First-principles data

monoclinic Al₂Te₂Se [#9] by r²SCAN+rVV10 -> crystallographic density D_x 4.31 g/cm^3, E_compound − E_competing phases 19 meV atom⁻¹, E_coh per atom 3.71 eV/atom
orthorhombic Y₃AsSe₂ [#71] by r²SCAN -> crystallographic density D_x 5.71 g/cm^3, E_compound − E_competing phases -1 meV atom⁻¹, E_coh per atom 5.38 eV/atom, D(E_F) 0.39 per eV per atom
orthorhombic Hf₂TiCo₂Si₃ [#63] by r²SCAN -> crystallographic density D_x 8.65 g/cm^3, E_compound − E_competing phases 23 meV atom⁻¹, E_coh per atom 5.90 eV/atom, D(E_F) 0.57 per eV per atom
orthorhombic RbAuS [#63] by r²SCAN+rVV10 -> crystallographic density D_x 6.05 g/cm^3, E_compound − E_competing phases -29 meV atom⁻¹, E_coh per atom 3.43 eV/atom
tetragonal NbSiAs [#129] by r²SCAN -> crystallographic density D_x 6.69 g/cm^3, E_compound − E_competing phases -75 meV atom⁻¹, E_coh per atom 5.29 eV/atom, D(E_F) 0.18 per eV per atom
trigonal Ba₃Ti₃O₆(BO₃)₂ [#157] by r²SCAN -> crystallographic density D_x 4.95 g/cm^3, E_compound − E_competing phases 12 meV atom⁻¹, E_coh per atom 6.55 eV/atom
trigonal PdAuTl₂ [#164] by r²SCAN -> crystallographic density D_x 12.79 g/cm^3, E_compound − E_competing phases 13 meV atom⁻¹, E_coh per atom 3.06 eV/atom, D(E_F) 0.38 per eV per atom
Sc2OSe2 [C2/m] by r²SCAN -> crystallographic density D_x 4.32 g/cm^3, E_compound − E_competing phases 44 meV atom⁻¹, E_coh per atom 5.75 eV/atom
monoclinic KNiSbO₄ [#5] by r²SCAN+U -> crystallographic density D_x 4.58 g/cm^3, E_compound − E_competing phases 5 meV atom⁻¹
chalcopyrite silver selenogallate [#122] by r²SCAN -> crystallographic density D_x 5.60 g/cm^3, E_compound − E_competing phases -40 meV atom⁻¹, E_coh per atom 3.23 eV/atom [experiment: density 5.84 g/cm³ (chalcopyrite, X-ray), cohesive energy 3.651 eV per atom (mass spectrometry)]
monoclinic Ca₂Ti₃O₈ [#12] by r²SCAN+rVV10 -> crystallographic density D_x 3.69 g/cm^3, E_compound − E_competing phases 19 meV atom⁻¹, E_coh per atom 6.69 eV/atom
orthorhombic CsHg₂ [#74], spin polarisation off by r²SCAN -> crystallographic density D_x 7.72 g/cm^3, E_coh per atom 0.83 eV/atom, D(E_F) 0.647 per eV per atom
monoclinic Mg₂RuSi₂ [#12] by r²SCAN -> crystallographic density D_x 4.07 g/cm^3, E_compound − E_competing phases 30 meV atom⁻¹, E_coh per atom 4.18 eV/atom, D(E_F) 0.36 per eV per atom
Sc6CoSb2 [P-62m] by r²SCAN+rVV10 -> crystallographic density D_x 4.87 g/cm^3, E_compound − E_competing phases 12 meV atom⁻¹, E_coh per atom 4.65 eV/atom, D(E_F) 0.59 per eV per atom
HfTi2C3 [Immm] by r²SCAN -> crystallographic density D_x 7.82 g/cm^3, E_compound − E_competing phases 51 meV atom⁻¹, E_coh per atom 7.40 eV/atom, D(E_F) 0.13 per eV per atom
cubic Zr₃WN₆ [#206] by r²SCAN -> crystallographic density D_x 7.21 g/cm^3, E_coh per atom 6.77 eV/atom
orthorhombic HfMoMn [#74] by r²SCAN -> crystallographic density D_x 11.06 g/cm^3, E_compound − E_competing phases 44 meV atom⁻¹, E_coh per atom 5.21 eV/atom, D(E_F) 0.61 per eV per atom
Ba3Sn2 [P43212] by r²SCAN+rVV10 -> crystallographic density D_x 5.49 g/cm^3, E_compound − E_competing phases -14 meV atom⁻¹, E_coh per atom 3.56 eV/atom
trigonal Mn₄FeGe₃ [#162] by r²SCAN -> crystallographic density D_x 7.39 g/cm^3, E_compound − E_competing phases -6 meV atom⁻¹, E_coh per atom 3.83 eV/atom, D(E_F) 0.38 per eV per atom
rhombohedral Hf₂MoAl₃ [#166] by r²SCAN -> crystallographic density D_x 8.47 g/cm^3, E_compound − E_competing phases -7 meV atom⁻¹, E_coh per atom 5.31 eV/atom, D(E_F) 0.61 per eV per atom
Zr3Ni6Al2 [Im-3m] by r²SCAN -> crystallographic density D_x 7.25 g/cm^3, E_compound − E_competing phases 14 meV atom⁻¹, E_coh per atom 5.32 eV/atom, D(E_F) 0.76 per eV per atom
Ba3Ag4Au4 [Immm] by r²SCAN -> crystallographic density D_x 9.11 g/cm^3, E_compound − E_competing phases 36 meV atom⁻¹, E_coh per atom 3.34 eV/atom, D(E_F) 0.31 per eV per atom
tetragonal Zn₂GeS₄ [#82] by r²SCAN -> crystallographic density D_x 3.80 g/cm^3, E_compound − E_competing phases 18 meV atom⁻¹
TbNb2Fe9 [R-3m] by r²SCAN -> crystallographic density D_x 8.37 g/cm^3, E_compound − E_competing phases 4 meV atom⁻¹, D(E_F) 0.59 per eV per atom
cubic Nd₆TbSe₈ [#225] by r²SCAN -> crystallographic density D_x 6.54 g/cm^3, E_compound − E_competing phases -4 meV atom⁻¹, D(E_F) 0.38 per eV per atom
rhombohedral ordered Mg₀.₅Cd₀.₅O [#166] by r²SCAN -> crystallographic density D_x 6.27 g/cm^3, E_compound − E_competing phases 59 meV atom⁻¹, E_coh per atom 4.17 eV/atom
CaCd2Se3 [Imm2] by r²SCAN+rVV10 -> crystallographic density D_x 4.56 g/cm^3, E_compound − E_competing phases 136 meV atom⁻¹, E_coh per atom 3.29 eV/atom
rhombohedral In₃Te₂ [#166] by r²SCAN -> crystallographic density D_x 6.42 g/cm^3, E_compound − E_competing phases 37 meV atom⁻¹, E_coh per atom 2.69 eV/atom, D(E_F) 0.33 per eV per atom
InZr4N3 [P63/mmc] by r²SCAN -> crystallographic density D_x 7.36 g/cm^3, E_compound − E_competing phases -3 meV atom⁻¹, E_coh per atom 6.53 eV/atom, D(E_F) 0.25 per eV per atom
Li2Mn2Si2O7 [Ama2] by r²SCAN+U+rVV10 -> crystallographic density D_x 3.47 g/cm^3, E_compound − E_competing phases 32 meV atom⁻¹
La2Ga2Se [R-3m] by r²SCAN+rVV10 -> crystallographic density D_x 6.44 g/cm^3, E_compound − E_competing phases -43 meV atom⁻¹, E_coh per atom 4.88 eV/atom, D(E_F) 0.35 per eV per atom
tetragonal Sm₉Ga₄ [#87] by r²SCAN -> crystallographic density D_x 7.50 g/cm^3, E_compound − E_competing phases 2 meV atom⁻¹, D(E_F) 0.73 per eV per atom